Computed values

1. RuF₅* + AlCl₂* → RuF₄* + AlCl₂F* step on the (110) surface of RuAl with mixed Al/Ru termination: r2SCAN+rVV10//rev-vdW-DF2 (remark: the same calculation in rev-vdW-DF2 missed its lab check; the slab's lower magnetic state isn't used) activation barrier from reactants adsorbed at infinite separation 0.30 eV
2. dissociation of adsorbed SiH₂I₂ into SiHI₂* and H* on Si-terminated NbSi₂(101̄2) bearing 7.8 CH₃ per nm², 1.53 nm² cell: harmonic transition-state theory on r2SCAN+rVV10//rev-vdW-DF2 (remark: the same calculation in rev-vdW-DF2 missed its lab check on clean surfaces' barriers; the surface itself rearranges; an adsorbed state may be short-lived; it may split as it lands; the layer rearranges into a higher form than its reference, and a lower one may exist; may include a further rebuilding of the surface) log10(k_1/s⁻¹), forward step, T = 200 °C 0.6, log10(k_1/s⁻¹), forward step, T = 300 °C 2.6, log10(k_1/s⁻¹), forward step, T = 400 °C 4.1
3. Ta₅N₆ [P6₃/mcm], Li-on-Ta substitution, the lowest of the inequivalent sites: RPBE on r2SCAN geometries (remark: not checked against measurements) solution energy of Li relative to bulk Li and bulk Ta -1.62 eV
4. V_O + N near the interface of a-Al₂O₃ on a-InGaZn₄O₇, 2.2 Å into the amorphous InGaZn4O7 from interface 1: DFT-HSE06 (remark: one site in one model; the defect moves or rebonds away from this site) nearest-neighbor distance of the N atom, to O, charge state +4 1.326 Å, net atomic charge on the N atom from IAO population analysis, charge state +4 -0.03 e, largest Hirshfeld-projected spin on any one atom, an N atom, charge state +4 0.56 μB
5. single W atom adsorbed at an A-type, square-microfaceted step of Ir(111): RPBE (remark: the same calculation in r2SCAN+rVV10 missed its lab check on barriers) E_d on the upper terrace (hop mechanism) 0.634 eV, ledge diffusion barrier, hopping at the foot of the step 1.251 eV, downhill hopping barrier across the step, from the upper edge 1.098 eV, ESB for a descending hop (descent transition state relative to terrace transition state) 0.317 eV, E_a for step descent by exchange (initial state at the upper step edge) 0.562 eV, Schwoebel barrier for exchange at the step edge (descent saddle less terrace saddle) -0.219 eV
6. BAs (F-43m) with Zn on 3.12% of the B sites (1.1×10²¹ cm⁻³), periodic array of neutral dopants, at the undoped r2SCAN lattice, no spin-orbit coupling: HSE06 on r2SCAN geometries (remark: this method missed its lab check) conductivity effective mass of the undoped host with the same number of holes in the rigid-band model 0.352 m₀, unscreened free-carrier plasma energy from rigid emptying of the undoped host's valence bands to the same hole concentration 2.11 eV
7. a-InGaZnO (In:Ga:Zn = 1:4:1), Ga atom (neighbours O at 1.80, 1.83, 1.89 and 1.91 Å; nearest metal Ga at 3.01 Å), defect-free, quenched sample 6: LAK ΔSCF on r2SCAN geometries (remark: not checked against measurements; a learned potential made the glass) Ga 2p chemical shift in binding energy, referenced to the average of all Ga sites in the defect-free film 0.22 eV
8. gaseous Ge(NMe2)2, name: bis(dimethylamido)germanium: binary-encounter-Bethe (BEB) theory on G0W0 levels//ωB97X-D3(BJ) (remark: not checked against measurements) total ionisation cross section σ_ion for 50 eV electrons 20.4 Å², total ionisation cross section σ_ion for 70 eV electrons 21.3 Å², total ionisation cross section σ_ion for 100 eV electrons 20.5 Å², total ionisation cross section σ_ion for 200 eV electrons 15.9 Å², total ionisation cross section σ_ion for 500 eV electrons 9.22 Å², total ionisation cross section σ_ion for 1000 eV electrons 5.55 Å²
9. a 2-atom Ta cluster on bare β-Si3N4(0001), lowest form found, unreacted with the surface: rev-vdW-DF2 (remark: the same calculation in r2SCAN+rVV10 missed its lab check; the intact adatom is only metastable; the surface is metastable, as it has a lower form; the flat form isn't level) average adatom–adatom binding energy per atom of the cluster, isolated-adatom reference (positive = attractive) -0.67 eV, energy cost of splitting off one atom as an isolated adatom -1.35 eV
10. hydroxylated wurtzite ZnO(101̄0) with 3.0 on-top OH, 3.0 μ-OH and 3.0 H₂O per square nanometre, surface O atom (bonded to Zn, and to Si of the adsorbate; accepting 2 H bonds from O; 0.1 Å above the adsorbate-free surface's top heavy atom) beside the adsorbed product of the step O-H* + Si2Cl6 → O-Si(SiCl3)Cl2* + HCl (SiCl3 = trichlorosilyl), coverage 0.75 per nm²: PBEsol ΔSCF on r2SCAN+rVV10 geometries (remark: its lab check passed, but had no case like this; the product may have lower forms) BE(O 1s) relative to E_vac of the surface prior to adsorption (single-line experimental calibration) 535.72 eV, ΔBE(O 1s) vs. the substrate peak 0.67 eV
11. Si at the coincidence interface of Mo(110) with β-Si3N4(0001), one solute atom per 1.05 nm², matched at 15:2 surface cells, rotated by 19.5°, Si3N4 strained by 3.6% and 1.5%: DFT-r2SCAN (remark: this method missed its lab check; an idealized interface, with no sites tried inside the Si3N4; the fracture surfaces are metastable; the parted face has a broken bond, near which the guest sits; includes a transfer of charge that parted faces wouldn't have) free-surface minus interface segregation energy per solute atom (Rice-Wang, negative = embrittling), with the solute on the Si₃N₄ fracture surface -0.44 eV, W_sep(segregated) − W_sep(clean) per unit area, solute on the Si₃N₄ fracture surface -0.07 J m-2
12. 4H-silicon carbide [P6₃mc], complex formed by a C monovacancy and a S-on-C substitution, on the hexagonal site of C and the hexagonal site of C, net spin 1 μB at charge +1 and 0 μB at charge 0: DFT-r2SCAN ΔQ (+1/0) 1.60 amu^½ Å, largest single-atom relaxation between charge states +1 and 0 0.26 Å
13. gas-phase oxidative addition RhCp(CO) + HF → RhHCpF(CO): r2SCAN-D4//ωB97X-D3(BJ) (remark: the same calculation in ωB97M-V missed its lab check on transition metals' reaction enthalpies) enthalpy change from reactants to products at 298 K -93.6 kJ/mol
14. Si₂H₆ on the Si-terminated CoSi₂(111) surface with a precoverage of 4.0 Cp per nm², 1.49 nm² cell: r2SCAN+rVV10//rev-vdW-DF2 (remark: the same calculation in rev-vdW-DF2 missed its lab check on clean surfaces; the layer has a lower arrangement that the search missed; the clean surface's cell may differ in width) shift in adsorption energy vs. the clean surface (positive if weaker) -0.08 eV
15. GaSb (F-43m) with a substitutional beryllium concentration of 1.1×10²¹ cm⁻³ (6.25% of the gallium sublattice), periodic array of neutral dopants, at the undoped r2SCAN+rVV10 lattice, no spin-orbit coupling: HSE06 on r2SCAN geometries (remark: not checked against measurements) energy of the L valley above the CBM (undoped) 0.178 eV, Δ(E_L − E_c) of the L conduction valley on doping -0.066 eV, energy of the Δ valley (0.81 of the way from Γ to X) above the conduction band minimum in the undoped host 0.527 eV, doped-minus-undoped energy of the conduction valley at fraction 0.81 along Γ–X, each referenced to its own band edge -0.097 eV
16. Pt(111) with one fcc-bound O atom per four top-layer Pt atoms (2×2 periodicity), surface O atom (bonded to Pt, and to C of the adsorbate; 0.9 Å above the adsorbate-free surface's top heavy atom) beside reacted pyridine (split into C5H4N (on O and Pt) and H (on Pt)), coverage 0.94 per nm²: r2SCAN+rVV10 (remark: other products may be lower) length of the O–Pt bond 2.04 Å, surface–adsorbate O–C bond length 1.29 Å
17. bare (110)-oriented rutile GeO₂ surface, etch step *GeF + HF(g) → *GeF-F + H (on 1 O) (HF splitting its H-F bond; once the site has reacted with 1 HF), 1.07 nm² cell: r2SCAN+rVV10 (remark: sensitive to the slab's thickness) computed band gap of the thin slab before the reaction step, including surface states 2.31 eV
18. gaseous CH2F2, name: difluoromethane: binary-encounter-Bethe (BEB) theory on G0W0 levels//ωB97X-D3(BJ) (remark: not checked against measurements) electron energy at the peak of the ionisation cross section 108 eV
19. shorted metal-ferroelectric-metal structure of Pca2_1 HfO₂(111) with Ru(0001) as top and bottom electrodes, 6 cation planes thick, hcp Ru strained to fit the film, abrupt single-domain model, polarization counted from cubic fluorite, with 1/2 O removed for each outermost cation at its top interface, polarized away from the top interface: RPBE on r2SCAN+rVV10 geometries (remark: not checked against measurements) change in the top electron barrier on going from the stoichiometric to the off-stoichiometric interface -0.17 eV
20. α-cristobalite SiO₂(101) surface with 4.9 single silanol groups per nm², band of the O-H stretch of hydrogen-bonded OH bonded to Si (one mode per cell) at the reacting site after the step O-HfCl3* + H2S → O-HfCl2(SH)* + HCl (earlier: HfCl4 binds at O-H and loses Cl as HCl), 1.6 nm² cell: rev-vdW-DF2 (remark: the product may have lower forms) mean bond distance of the stretching bonds 0.993 Å
21. W in place of one Si atom in the top plane of the Si/Ti-terminated Ti5Si3(0001) surface: rev-vdW-DF2 Δz of W from the topmost clean-surface atoms (positive outward) -0.03 Å, deviation of the tungsten atom from the regular lattice position 0.03 Å, nearest-neighbor W–Ti distance 2.49 Å, nearest-neighbor W–Si distance 2.95 Å, Bader charge of the tungsten atom -1.23 e, maximum displacement of the host atoms 0.25 Å
22. gaseous SiMe3Cl, name: chlorotrimethylsilane: G0W0@ωB97X-D3(BJ)//ωB97X-D3(BJ) ionization energy of occupied level 1, counted from the highest, degenerate levels grouped 10.9 eV, ionization energy of occupied level 2, counted from the highest, degenerate levels grouped 12.2 eV, ionization energy of occupied level 3, counted from the highest, degenerate levels grouped 12.5 eV, ionization energy of occupied level 4, counted from the highest, degenerate levels grouped 13.9 eV, ionization energy of occupied level 5, counted from the highest, degenerate levels grouped 14.3 eV, ionization energy of occupied level 6, counted from the highest, degenerate levels grouped 14.8 eV
23. MgZnO₂:F (space group Pmc2₁) with F substituting 3.12% of O, [F_O] = 1.3×10²¹ cm⁻³, ordered alloy, periodic array of neutral dopants, site beside 2 Mg and 2 Zn, at the undoped r2SCAN lattice, site symmetry m, no spin-orbit coupling: DFT-r2SCAN (remark: not checked against measurements; another form is close in energy, and other methods may prefer it) height of the Fermi level above the conduction band bottom in the undoped crystal with the same free-electron density and a uniform neutralising background 1.101 eV
24. amorphous Ga-Zn-O with Ga:Zn = 2:1, Ga atom (bonded to 4 O at 1.80 to 1.88 Å) (the lower in coupling of 2 such), defect-free, quenched sample 4: r2SCAN with semicore states (remark: such values missed their lab check; a learned potential made the glass) C_Q(⁷¹Ga) -12.0 MHz
25. Ge(100)-(2×1)-H with singly H-terminated dimer atoms, reaction Ge-H* + Si2Cl6 → Ge-Si(SiCl3)Cl2* + HCl (ligand exchange on a hydrogen-ended surface; SiCl3 = trichlorosilyl), 1.28 nm² cell: transition-state theory on HSE06-D3(BJ)//r2SCAN+rVV10 (remark: not checked against measurements) base-10 logarithm of the per-site rate (s⁻¹, per free site) of barrier crossing from the gas at 1 Torr and 100 °C -12.2, base-10 logarithm of the per-site rate (s⁻¹, per free site) of barrier crossing from the gas at 1 Torr and 200 °C -9.4, base-10 logarithm of the per-site rate (s⁻¹, per free site) of barrier crossing from the gas at 1 Torr and 300 °C -7.6, base-10 logarithm of the per-site rate (s⁻¹, per free site) of barrier crossing from the gas at 1 Torr and 400 °C -6.2, lg(k/s⁻¹), adsorbed state → TS, at 100 °C -8.8, lg(k/s⁻¹), adsorbed state → TS, at 200 °C -4.1
26. OH-terminated amorphous InGaZnO₄ (6.9 OH nm⁻²), C atom (in C3H10NOSn; bonded to 3 H and N; one of 2 alike) of the adsorbed product of the step O-SnMe(NMe2)2* + H2O → O-SnMe(NMe2)(OH)* + HNMe2 (earlier: SnMe(NMe2)3 binds at O-H and loses NMe2 as HNMe2), coverage 0.86 per nm²: HSE06 ΔSCF on r2SCAN+rVV10 geometries (remark: its lab check passed, but had no case like this; one small patch, and a learned potential made the glass; the surface is metastable, as it has a lower form; the product may have lower forms) BE(C 1s) relative to E_vac of the surface prior to adsorption (single-line experimental calibration) 290.73 eV
27. O_i near the SiO₂/Si₃N₄ interface, 5.8 Å into the amorphous SiO2 from interface 1, bonded to 1 O + 1 Si at charge 0, bonded to 2 Si at charge -2: DFT-r2SCAN (remark: one site in one model; the defect moves or rebonds away from this site; its depth differs with its charge; the same calculation in HSE06 missed its lab check) U_eff (q = -1) -1.64 eV
28. reaction H2* → 2 H* on Si-terminated IrSi(011) (axes b < a < c) precovered with 12.7 H per nm², 1.57 nm² cell: RPBE//rev-vdW-DF2 (remark: DFT didn't follow the whole path; the clean surface's value is doubtful) transition-state destabilisation relative to the clean surface, both energies referenced to the gas (positive = less stable) -0.22 eV
29. gas-phase formation of BBr₂Cl and TiBrCl₃ from BBr₃ and TiCl₄ via ligand exchange: PW6B95-D3(BJ)//ωB97X-D3(BJ) (remark: not checked against measurements) 298 K enthalpy of the transition structure for elementary step 2 of 2 on the singlet PES relative to infinitely separated reactants 19.9 kJ/mol
30. an O vacancy near the interface of SiO2 on the polar faces of Al0.25Ga0.75N, 3.6 Å into the amorphous SiO2 from interface 1, the metal face, (0001), of Al0.25Ga0.75N against SiO2, at a site bonded to 2 Si: DFT-HSE06 (remark: one site in one model) total spin moment in charge state +1 1 μB, shortest Si–Si internuclear distance across the vacancy with defect charge q = +1 5.12 Å, largest Hirshfeld-projected spin on any one atom, an Si atom, charge state +1 0.66 μB
31. monoclinic zirconium dioxide [P2₁/c], complex formed by a Sc-on-Zr substitution and a Sc-on-Zr substitution, charge -1, spin 1/2, about C1 symmetry, nucleus: Zr with 7 O at 2.05 to 2.24 Å, 2.24 Å from the atom with the most spin: PBEsol on HSE06 geometries (remark: this charge is never the stable one) quadrupolar coupling constant of ⁹¹Zr -31.2 MHz, site spin magnetisation (Voronoi-cell integration) -0.012 electrons
32. interstitial hydrogen in amorphous indium–gallium–tin–zinc oxide, In:Ga:Sn:Zn = 2:1:1:2, 145-atom sample no. 1: DD-PBE0 (remark: a learned potential made the glass; the activation energy is too high, to judge by measurements on In-Ga-Zn oxides) long-range E_m from the lowest-energy site in the +1 charge state 1.52 eV